crystal	system	theory	remark	length of the O–Ti bond [Å]	substrate–adsorbate bond distance d(O–Si) [Å]
hydroxylated anatase TiO2(001) at a terminal OH coverage of 4.7 nm⁻²	surface O atom (bonded to Ti, and to Si of the adsorbate; 0.4 Å above the adsorbate-free surface's top heavy atom) beside reacted SiH2I2 (split into H2ISi (on O) and I (on Ti)), coverage 0.78 per nm²	r²SCAN+rVV10	the real surface's full reconstruction is left out; other products may be lower	1.87	1.61